{"compound": "Ba2FeNbO6", "space_group": "P4/mmm", "system": "starting from the P4/mmm structure", "method": "SCAN", "remark": "not the ground state; doubtful: it includes the strain energy of another functional's geometry", "formation energy [eV per atom]": -2.90}
{"compound": "CaBiO3", "space_group": "P2_1/c", "method": "r2SCAN meta-GGA", "formation energy [eV per atom]": -2.03}
{"compound": "MgCoO2", "space_group": "Pmc21", "method": "DFT (PBE)", "remark": "not the ground state; doubtful: it includes the strain energy of another functional's geometry", "formation energy [eV per atom]": -1.53}
{"compound": "NiAlCo", "space_group": "P3m1", "method": "SevenNet-0 (machine-learned potential)", "formation energy [eV per atom]": -0.18}